Computed values

bare monoclinic HfO2(-111), surface Hf atom (bonded to 6 O; 1.4 Å below the surface's top heavy atom; one of 9 alike) | r2SCAN ΔSCF on r2SCAN+rVV10 geometries (remark: its lab check passed, but had no case like this; less sure for a transition metal in a compound) | Hf 4f7/2 core-level shift with respect to the substrate line 0.10 eV | Hf 4f7/2 CLS in the initial-state approximation, relative to the substrate peak -0.03 eV | final-state (screening) contribution to the Hf 4f7/2 binding energy shift from the substrate line 0.13 eV